Simulation summary

gas-phase dissociative ionization e⁻ + PEt3 → PEt2 + C2H5⁺ + 2 e⁻
functional: PBE0-D3(BJ)//ωB97X-D3(BJ)
remark: not checked against measurements
thermochemical threshold energy at 0 K: 11.04 eV

free-standing (110) slab of tetragonal (P42/nmc) HfO2 with 6 cation layers, Miller indices referred to a 3.6 × 3.6 × 5.2 Å cell, 2×1 surface cell, clean surfaces, symmetry-constrained
functional: r2SCAN+rVV10
remark: not checked against measurements; keeps its phase only while its symmetry is held
mean bond length in cation layer 1 (counted from the surface, mean of both faces): 2.072 Å
mean bond length in cation layer 2 (counted from the surface, mean of both faces): 2.138 Å
mean bond length in cation layer 3 (counted from the surface, mean of both faces): 2.141 Å

amorphous oxide of In and Zn in the atomic ratio 1:2, Zn atom (neighbours O at 1.91, 1.93 and 2.05 Å; nearest metal Zn at 2.93 Å; 1.86 Å from the defect) at an O vacancy (charge +1; the missing O was bonded to 1 In and 2 Zn; nearest metals Zn at 1.9 Å, Zn at 1.9 Å, In at 2.1 Å, Zn at 3.3 Å and Zn at 3.4 Å)
functional: HSE06 on r2SCAN geometries
remark: a learned potential made the glass; this form is never the stable one in HSE06
net s spin on the atom (in its PAW sphere): 0.027 electrons
net p spin on the atom (in its PAW sphere): 0.038 electrons
net d spin on the atom (in its PAW sphere): 0.010 electrons

Cu_2 on TiN(111) whose next N layer is fully replaced by NH, most favorable stacked or standing-up configuration
functional: r2SCAN+rVV10
remark: an idealized termination
shortest Cu-Cu distance within the cluster: 2.24 Å
shortest distance to a surface N atom: 2.07 Å
net Bader charge on the cluster: 0.08 e
net Hirshfeld spin moment on the cluster: 0.0 μB
adhesion energy against the free cluster frozen in this shape (positive if bound): 1.98 eV

the reaction BH3* + F* → BH2* + HF* on Mo(321)
functional: rev-vdW-DF2
B-H distance in the transition state (breaking bond): 1.76 Å
H-F distance in the transition state (forming bond): 1.17 Å
magnitude of the transition state's imaginary frequency (rigid slab): 981 cm-1
net Bader charge on the adsorbate in the transition state: -1.15 e
zero-point correction to the forward barrier: -0.09 eV

free pair of neutral barium and bismuth atoms, lowest-energy electronic solution found, classical scattering integral over the repulsive part of the pair potential, energy as ECM
functional: scalar-relativistic PBE0
remark: not checked against measurements
momentum-transfer cross section (at 100 eV): 6.75 Å²
momentum-transfer cross section (at 300 eV): 4.24 Å²
momentum-transfer cross section (at 1000 eV): 2.41 Å²
momentum-transfer cross section (at 3000 eV): 1.34 Å²

borosilicate glass (4 B : 15 Si) with a single Co interstitial, q = 0 e, averaged over the simulation cells
functional: r²SCAN
remark: the glass is a bond-switching model; an electronic state is unsure
Bader charge of Co (at the transition state of migration): 0.32 e
net spin moment (at the transition state of migration): 3 μB
distance from Co to its nearest atom (at the transition state of migration): 2.13 Å
strain energy of the glass (at the transition state of migration): 0.87 eV

the reaction N(CH3)2* + O* → CH3NCH2* + OH* on Cu(111)
functional: harmonic transition-state theory on r2SCAN+rVV10//rev-vdW-DF2
remark: the same calculation in rev-vdW-DF2 missed its lab check on barriers
log10 of the forward rate constant in s⁻¹ (200 °C, per site at unit coverages): 4.5
log10 of the forward rate constant in s⁻¹ (300 °C, per site at unit coverages): 6.1
log10 of the forward rate constant in s⁻¹ (400 °C, per site at unit coverages): 7.2
log10 of the backward rate constant in s⁻¹ (300 °C, per site at unit coverages): 1.9

Nb_W in free-standing monolayer 2H-WSe2 under 4% biaxial tensile strain
functional: r2SCAN+rVV10
remark: a lower bound, as the guest's own compounds aren't counted; not checked against measurements
formation energy when neutral (W-rich, with Nb from bcc Nb): -1.37 eV
formation energy when neutral (Se-rich, with Nb from bcc Nb): -2.85 eV

the gas-phase dissociative ionization e⁻ + TaCl4(NHMe) → TaCl3(NHMe) + Cl⁺ + 2 e⁻
functional: r2SCAN-D4//ωB97X-D3(BJ)
remark: not checked against measurements
thermochemical threshold energy at 0 K: 17.01 eV

sapphire (Al2O3), V_Al-Si_Al associate, charge -1, spin 1/2, about C1 symmetry, nucleus: Al with 6 O at 1.86 to 1.94 Å, 1.89 Å from the atom with the most spin
functional: DD-PBE0 on HSE06 geometries
remark: the isotropic part lacks core polarization
isotropic ²⁷Al hyperfine coupling a: -20.1 MHz
axial ²⁷Al hyperfine coupling b (A∥ = a + 2b): 1.14 MHz

c-Si, F_i-C_Si associate, ground-state configuration in each charge state
functional: DD-r2SCAN
transition level above valence band (+1/-1): 0.81 eV
pressure coefficient of the transition level's height above the valence band (+1/-1): -18 meV/GPa
pressure coefficient of the transition level's depth below the conduction band (+1/-1): 1 meV/GPa

WO3 in P21/c, monoclinic, point defect Ga_W
functional: r²SCAN
remark: this charge state isn't settled
distance from the Ga atom to its nearest neighbour, O (charge -3): 1.91 Å
displacement of the Ga atom from the lattice site (charge -3): 0.07 Å

La monovacancy on the Si termination of ThSi2-type LaSi2(112), most stable termination, unreconstructed
functional: GGA-PBEsol
remark: not checked against measurements; this ideal face wouldn't be stable in equilibrium
effective formation energy (against the bulk, stoichiometric crystal at 300 °C): 0.48 eV

InGaZnO4 in the amorphous phase, O atom (bonded to 3 In and 1 Ga; 2.56 Å from the defect) at interstitial H (charge -1; as H on metal; nearest metals In at 1.8 Å, In at 1.8 Å, Ga at 2.7 Å, Ga at 3.1 Å and In at 3.2 Å)
functional: HSE06 on r2SCAN geometries
remark: such values missed their lab check; a learned potential made the glass; usually not the lowest form at this charge; the sign means little, as η is near 1
quadrupole coupling C_Q of ¹⁷O: -2.86 MHz

otherwise clean Ge(001)-2×1, reaction SiH2* → SiH* + H* (decomposition of an adsorbed fragment; the group's H moves to a surface Ge atom that is bonded to its site) bridging neighbouring atoms of two dimers in one row (Ge and Ge), 2.56 nm² cell
functional: r2SCAN+rVV10
H-Ge distance at the transition state (a bond that the reaction forms): 1.66 Å
Si-H distance at the transition state (a bond that the reaction breaks): 2.11 Å
lower bound on the transition state's imaginary frequency: 539 cm-1

short-circuited Mo(110)/Pca2_1-Hf0.5Zr0.5O2(001)/Mo(110) heterostructure, 8 cation planes thick, ordered alloy, bcc Mo strained to fit the film, abrupt single-domain model, polarization counted from cubic fluorite, planes counted from the interface that the polarization points away from
functional: r2SCAN+rVV10
remark: not checked against measurements
mean cation Bader charge in cation plane 7: 2.66 e
mean cation Bader charge in cation plane 8: 2.27 e

TiP-type HfP in P63/mmc
functional: r2SCAN+rVV10//rev-vdW-DF2
remark: not checked against measurements
harmonic free energy of formation at 200 °C (from solid Hf and black phosphorus): -1.430 eV/atom
harmonic free energy of formation at 300 °C (from solid Hf and black phosphorus): -1.425 eV/atom
harmonic free energy of formation at 400 °C (from solid Hf and black phosphorus): -1.419 eV/atom

F-doped silicon oxide (SiOF) with 7 at.% F (amorphous Si36F8O68 model), reaction Si-O + NH3 → Si-NH2 + H-O of one molecule with one Si-O bond, one typical bond, r = 1.62 Å, θ(Si–O–Si) = 142°, nearest neighbors of attacked Si: 4 O, of leaving O: 2 Si
functional: rev-vdW-DF2 on r2SCAN+rVV10 geometries
remark: barely checked against measurements; the glass is a bond-switching model; other bonds change too; probably about 0.2 eV too low, to judge by coupled cluster on molecules; includes the molecule's move from another atom, where it may react more easily
activation barrier (from the molecule's lowest state beside the bond): 1.63 eV

dried a-SiO2 slab with a free OH coverage of 1.4 nm⁻² and strained Si exposed at the surface, Si atom (in Cl5Si2; bonded to 3 Cl and Si) of reacted Si2Cl6 (split into Cl5Si2 (on O) and Cl (on Si)), coverage = 0.69/nm2
functional: r2SCAN ΔSCF on r2SCAN+rVV10 geometries
remark: not checked against measurements; one small patch, and a learned potential made the glass; the surface is metastable, as it has a lower form; other products may be lower
core-level Si 2p3/2 binding-energy shift (relative to Si bonded to 3 Cl and Si in gaseous Si2Cl6): -0.49 eV
initial-state part of the Si 2p3/2 shift (relative to Si bonded to 3 Cl and Si in gaseous Si2Cl6): 0.07 eV
final-state (screening) part of the Si 2p3/2 shift (relative to Si bonded to 3 Cl and Si in gaseous Si2Cl6): -0.56 eV

CsCl-type RuAl(110) / Si-terminated fluorite NiSi2(111) junction, listed from the bottom up, strained by up to 1.4%, each crystal's close-packed rows turned from the last one's by 9°
functional: GGA-PBEsol
remark: the same calculation in r2SCAN missed its lab check; an idealized interface
work of adhesion (between the lower RuAl and the upper NiSi2): 3.27 J/m²

alpha-Si3N4 in P31c, trigonal, point defect Ba_Si, Wyckoff position 6c, coordinated by 4 N at an average distance of 1.74 Å
functional: r²SCAN
unpaired electrons (charge 0): 0.0
unpaired electrons (charge -1): 1
unpaired electrons (charge -2): 0.0

GeSi3 in P-4m2, interstitial P, an ordered alloy, with the pure elements as reservoirs
functional: HSE
remark: a lower state may be missing; not checked against measurements
formation energy with Fermi level in mid gap: 3.24 eV
most stable charge with Fermi level in mid gap: 0.00 e
formation energy with Fermi level at valence band top (charge +1): 2.77 eV
formation energy with Fermi level at valence band top (charge 0): 3.24 eV
formation energy with Fermi level at valence band top (charge -1): 3.78 eV

a free-standing (101) film of 4 cation layers cut from anatase (I41/amd) TiO2, 2×1 cell, with 1 NH3 taken up on each face per 39 Å² cell
functional: one-shot HSE06 on r2SCAN+rVV10 orbitals and geometries
remark: not checked against measurements
surface energy (mean of both faces, relative to the crystal and free NH3 at 0 K): 0.2 J/m2
energy change from the bare film (per NH3 taken up, negative if favorable): -0.909 eV